{"formula": "amorphous SiO2 with 4.1 OH per nm²", "case": "band of the Si-O stretch of OH bonded to Si (the lower in wavenumber of 2 such; one mode per cell) at the reacting site after the step O-H* + SiMe3(NC4H8) → O-SiMe2(NC4H8)* + CH4, 1.5 nm² cell", "xc": "r2SCAN+rVV10", "remark": "not checked against measurements; one small patch, and a learned potential made the glass; the product may have lower forms", "out-of-plane IR intensity per cell [km/mol]": 4.3}